Calculated properties

NaAlS2 [I-4m2] was studied in PBEsol, where its C44 equals -1.17 GPa.